Computed values

compound	space group	method	result
Mn2Sn	No. 194	r²SCAN	incompressibility 69 GPa
lanthana (La2O3)	No. 62	r²SCAN	shear modulus of elasticity 45 GPa; elastic modulus (E) 117 GPa